According to r²SCAN+rVV10, the (010) surface of Pd8AuSn2 in Immm (10.8 Å film) has a specific surface energy of 1.81 J/m2.

At the PET-MAD-S 1.6 (machine-learned potential) level, a (010) slab of ZrMoN2 in Pnma (7.6 Å film) shows a specific surface energy of 2.51 J/m2.

At the DFT-LDA level, a (0001) slab of Ca3Mg4 in P63/m (13.6 Å film) (remark: doubtful: it includes the strain energy of another functional's geometry) shows a specific surface energy of 0.61 J/m2.

At the r²SCAN+D4 level, the (100) surface of CdZn2SSe2 in I-4m2 (6.0 Å film) shows a specific surface energy of 0.55 J/m2.

At the HSE06 hybrid DFT level, a (110) slab of ZrPd5In4 in P4/mmm (9.4 Å film) (remark: doubtful: it includes the strain energy of another functional's geometry) shows a specific surface energy of 0.95 J/m2.

At the r²SCAN+SOC level, a (010) slab of Na6MgSn2 in C2/m (10.9 Å film) (remark: doubtful: it includes the strain energy of another functional's geometry) shows a specific surface energy of 0.39 J/m2.

According to vdW-DF-cx, a (110) slab of Ga2GeSe in I-42d (10.1 Å film) (remark: doubtful: it includes the strain energy of another functional's geometry) has a specific surface energy of 0.68 J/m2.

At the r2SCAN meta-GGA level, a (100) slab of ScHfCu in P4/nmm (6.3 Å film) shows a specific surface energy of 1.84 J/m2.

At the r2SCAN meta-GGA level, the (100) surface of V7Rh in I4/mmm (6.3 Å film) shows a specific surface energy of 2.89 J/m2.

According to r²SCAN-L, a (001) slab of Ir2Ni in Pnma (15.8 Å film) (remark: doubtful: it includes the strain energy of another functional's geometry) has a specific surface energy of 2.34 J/m2.

At the DFT (PBEsol) level, a (101) slab of In2AlTe4 in I-42m (5.7 Å film) shows a specific surface energy of 0.21 J/m2.

According to HSE06 hybrid DFT, a (001) slab of La2PdNiCu in P21/m (14.0 Å film) (remark: doubtful: it includes the strain energy of another functional's geometry) has a specific surface energy of 0.99 J/m2.

At the r2SCAN meta-GGA level, the (010) surface of Ca3Cu4Si2 in C2/m (8.0 Å film) shows a specific surface energy of 1.14 J/m2.

At the r2SCAN meta-GGA level, a (100) slab of MnAu3 in I4/mmm (4.0 Å film) shows a specific surface energy of 1.17 J/m2.

At the DFT-LDA level, a (010) slab of ScInAlN3 in C2/c (4.7 Å film) (remark: doubtful: it includes the strain energy of another functional's geometry) shows a specific surface energy of 2.55 J/m2.

According to DFT (PBEsol), a (11-20) slab of MgZnIn in P-6m2 (13.9 Å film) has a specific surface energy of 0.69 J/m2.

At the r²SCAN+D3(BJ)-ATM+SOC level, a (100) slab of Sc2ZrAl5 in I4/mmm (4.1 Å film) (remark: doubtful: it includes the strain energy of another functional's geometry) shows a specific surface energy of 1.63 J/m2.

At the HSE06 hybrid DFT level, a (010) slab of Cu2ZnSnSeTe3 in Cm (12.7 Å film) (remark: doubtful: it includes the strain energy of another functional's geometry) shows a specific surface energy of 0.53 J/m2.

At the DFT-LDA level, a (110) slab of Mg4Pt2Ga3 in C2/m (8.1 Å film) (remark: doubtful: it includes the strain energy of another functional's geometry) shows a specific surface energy of 1.45 J/m2.

According to PET-OMAD-S (machine-learned potential), a (010) slab of PtAu4Ag in Cmc21 (7.4 Å film) (remark: doubtful: the cells may differ in a second way, such as a distortion that only some of them made, so their differences needn't come from the stated change) has a specific surface energy of 1.10 J/m2.

At the DFT-LDA level, a (110) slab of TiVCrMn in F-43m (4.1 Å film) (remark: doubtful: it includes the strain energy of another functional's geometry) shows a specific surface energy of 2.91 J/m2.

According to r2SCAN meta-GGA, the (001) surface of TiTa2W4 in C2/m (21.3 Å film) has a specific surface energy of 3.57 J/m2.

According to DFT-LDA, a (11-20) slab of MnPtGe in P-6m2 (10.6 Å film) (remark: doubtful: it includes the strain energy of another functional's geometry) has a specific surface energy of 1.69 J/m2.

According to DFT-LDA, a (100) slab of Co2NiAgAl4 in Cmmm (15.1 Å film) (remark: doubtful: it includes the strain energy of another functional's geometry) has a specific surface energy of 2.12 J/m2.

At the MEAM (force field) level, a (10-11) slab of FeCo2Ni2 in R-3m (4.2 Å film) shows a specific surface energy of 2.08 J/m2.

At the LAK level, a (100) slab of Tl3SeF in P21/m (15.2 Å film) (remark: doubtful: it includes the strain energy of another functional's geometry) shows a specific surface energy of 0.21 J/m2.

According to r2SCAN meta-GGA, the (110) surface of Cs2Ga2As2O in C2/m (11.4 Å film) has a specific surface energy of 0.35 J/m2.

According to HSE06 hybrid DFT, a (010) slab of alpha-WP2 (7.9 Å film) (remark: doubtful: it includes the strain energy of another functional's geometry) has a specific surface energy of 2.03 J/m2.

According to HSE06 hybrid DFT, the (001) surface of Ca2MoN3 in P-1 (11.8 Å film) has a specific surface energy of 0.88 J/m2.

At the SevenNet-0 (machine-learned potential) level, a (110) slab of MnIrCoAl in F-43m (4.1 Å film) shows a specific surface energy of 2.01 J/m2.

At the DFT (PBEsol) level, a (010) slab of MoAs2 in C2/m (9.8 Å film) shows a specific surface energy of 1.62 J/m2.

According to r²SCAN+rVV10, the (010) surface of URuB4 in Cmmm (14.0 Å film) has a specific surface energy of 3.26 J/m2.